formula	case	functional	remark	(A∥ − A_iso)/2 for ¹⁰⁷Ag [MHz]
low quartz (silica)	Ag on the Si site (AgSi), charge +1, spin 1, about C1 symmetry, nucleus: Ag with 4 O at 1.89 to 2.23 Å, part of the defect, 2.23 Å from the atom with the most spin	r²SCAN on HSE06 geometries	transition-metal guests' couplings missed their lab check; a lower, rearranged state exists; may be spin-contaminated; the orbital term is left out, and may be large	4.61